{"formula": "Pd14SnTe", "sg": "No. 123", "case": "119Sn Mössbauer resonance", "xc": "r²SCAN", "isomer shift against CaSnO3 or SnO2 (Sn) [mm/s]": 1.48, "quadrupole splitting (Sn) [mm/s]": 0.30, "field gradient Vzz (Sn) [×10²¹ V/m²]": -3.57, "field gradient's asymmetry (Sn)": 0.00}
{"formula": "Nb4SnGeB2", "sg": "No. 187", "case": "119Sn Mössbauer resonance", "xc": "r²SCAN", "isomer shift against CaSnO3 or SnO2 (Sn) [mm/s]": 1.93, "quadrupole splitting (Sn) [mm/s]": 2.23, "field gradient Vzz (Sn) [×10²¹ V/m²]": -26.9, "field gradient's asymmetry (Sn)": 0.00}